Computed values

We ran r²SCAN on r²SCAN+rVV10 geometries on a surface Zn atom (bonded to 3 S, and to Cl of the adsorbate; 0.3 Å below the adsorbate-free surface's top heavy atom) beside intact adsorbed SiMe3Cl on bare zinc-blende ZnS(110) (areal coverage of 0.82 per square nanometer) and found that its ground-state q_Bader(Zn) is 0.95 e and its Zn Bader charge (core-hole state, incl. hole charge) is 1.44 e.

When H adatom on Mo(321) precovered with 3.6 N(CH3)2 per nm² (surface cell area 1.11 nm²) is calculated with rev-vdW-DF2 (remark: this method missed its lab check on clean surfaces), the formation energy relative to H2(g) is -0.83 eV and the change in adsorption energy relative to the clean surface (positive = weaker binding) is -0.07 eV.

When an O atom (neighbours Ga at 1.86 Å (which has 4 O), Zn at 1.86 Å (4 O), Ga at 1.90 Å (4 O)) in low-density amorphous InGaZnO4 (5.53 g/cm³) (no defects, quench #6, broadening = 1 eV, energy calibrated to expt. ZnO peak) is calculated with r²SCAN with a full core hole (remark: not checked against measurements; a learned potential made the glass), the oxygen K-edge photoabsorption cross section at peak 1 of 4 is 0.89 Mb, the O K-edge absorption cross section at the 2nd of 4 peaks is 1.27 Mb, the O K-edge absorption cross section at the 3rd of 4 peaks is 0.37 Mb and the σ_abs at the 4th of 4 O K-edge maxima is 0.39 Mb.

When Zr-doped 2H-WSe2 (P63/mmc) with 4.17% of W sites substituted (6.7×10²⁰ cm⁻³) (layered crystal in bulk form, neutral dopant superlattice, r2SCAN+rVV10 cell parameters of the undoped host, SOC excluded) is calculated with r²SCAN on r²SCAN+rVV10 geometries (remark: not checked against measurements; one dopant per cell can't show mixed charge states), the number of free holes per dopant atom is 2.

When an added Ir atom in a-TiO2 (charge q = +1, average of all cells) is calculated with DFT (r2SCAN) (remark: not checked against measurements; a learned potential made the glass), the Em (10 Å, from lowest-energy site) is 2.51 eV.

When SiH2I2 adsorbed on Ru/Si-terminated CsCl-type RuSi(110) precovered with 3.1 PF3 per nm² (surface cell area 0.97 nm²) is calculated with optB88-vdW//rev-vdW-DF2 (remark: the same calculation in rev-vdW-DF2 missed its lab check on clean surfaces; it may split as it lands), the surface binding energy of the adsorbate, Eb (negative if bound) is -0.80 eV and the change in adsorption energy relative to the clean surface (positive = weaker binding) is 0.92 eV.

We ran HSE06 on r²SCAN geometries on the 18 Zn atoms in amorphous InGaZnO_x (In/Ga/Zn molar ratio 1/2/1) (pristine structure from quench run 6) (remark: such values missed their lab check; a learned potential made the glass) and found that its mean absolute ⁶⁷Zn quadrupolar coupling constant C_Q over all sites is 22.2 MHz, its average absolute ⁶⁷Zn NQCC (C_Q) across the 13 sites bonded to 4 O atoms is 24.6 MHz and its average absolute ⁶⁷Zn NQCC (C_Q) across the 5 sites bonded to 5 O atoms is 16.0 MHz.

When the reaction S(g) → S(surface) on niobium (110) surface, bare before adsorption, with 4.3 × 10¹⁴ S atoms/cm² adsorbed (0.92 nm² surface cell) is calculated with RPBE//r²SCAN+rVV10 (remark: r2SCAN+rVV10 missed its lab check), the average reaction energy from zero to this coverage is -6.03 eV.

We ran ωB97M-V//PBE0-D3(BJ) on the gas-phase reaction Ti(NiPr2)(OMe)3 → Ti(OMe)3 + NiPr2 (remark: not checked against measurements; unsure, as CCSD(T) disagrees) and found that its reaction free energy at 700 K and 1 bar is 128 kJ mol⁻¹.

We ran r²SCAN on HSE06 geometries on Si on Zr's site next to interstitial H in monoclinic ZrO2 (space group P21/c) (charge 0, spin 1/2, about C1 symmetry, nucleus: O with 3 Zr at 2.10 to 2.20 Å, 2.63 Å from the atom with the most spin) (remark: this charge is never the stable one) and found that its ¹⁷O CQ is 0.88 MHz and its spin-up minus spin-down electron count in the atom's Voronoi cell is 0.033 electrons.

When the band of the N-H stretch of weakly hydrogen-bonded NH2 bonded to Hf and Si (the higher in wavenumber of 2 such; one mode per cell) at the reacting site after the step N-H* + Hf(NEtMe)4 → N-Hf(NEtMe)3* + HNEtMe on α-cristobalite SiO2(101) with 4.9 NH2 per nm² (1.6 nm² cell) is calculated with r²SCAN+rVV10 (remark: one of several forms of this termination; the product may have lower forms), the avg. bond length (stretching bonds) is 1.021 angstrom, the Cartesian harmonic force constant k coupling the two atoms along their bond is 38.5 eV/Å² and the H-bond length d(H···N) is 2.41 angstrom.

We ran DFT (r2SCAN) on the vacancy-Sc pair (V_N–Sc_Al) in 2H-AlN (lowest formation energy configuration for each q) (remark: not checked against measurements) and found that its lowest principal value of the elastic dipole tensor for q = +1, EF = E_VBM (positive = expansive) is 3.1 eV, its P2 (principal elastic dipole components ordered P1 ≤ P2 ≤ P3, positive = expansive), q = +1, EF = E_VBM is 5.9 eV and its P1 in the +1 charge state for EF = Ev (elastic dipole principal values ordered P1 ≥ P2 ≥ P3, positive for dilatation of the crystal) is 8.8 eV.